First-principles data

Interstitial Ti in zinc-blende GaAs [F-43m] (charge +1, spin 3/2, about Td symmetry, nucleus: As with 4 Ga at 2.45 to 2.46 Å, 6.34 Å from the atom with the most spin, mean of 24 alike) was studied in hybrid DFT (HSE06) (remark: the isotropic part lacks core polarization; in a test radical the isotropic part was over 25% off the all-electron value), where its ⁷⁵As A-tensor principal value closest to zero equals 2.11 MHz, its intermediate-magnitude principal value of the ⁷⁵As hyperfine tensor equals 2.25 MHz and its ⁷⁵As A-tensor principal value A_3 (ordered by increasing magnitude) equals 2.88 MHz.